| Crystal | System | Method | eΦ at an adsorbate coverage of 9.4 per nm² [eV] | Average QTAIM (Bader) charge per adsorbate at 9.4 nm⁻² [e] | eΦ at an adsorbate coverage of 11.8 per nm² [eV] | Average QTAIM (Bader) charge per adsorbate at 11.8 nm⁻² [e] | eΦ at an adsorbate coverage of 14.2 per nm² [eV] | Average QTAIM (Bader) charge per adsorbate at 14.2 nm⁻² [e] |
|---|---|---|---|---|---|---|---|---|
| an adlayer of CO on Ni(111) | 0.85 nm² cell | rev-vdW-DF2 | 7.05 | -0.29 | 7.17 | -0.27 | 6.93 | -0.23 |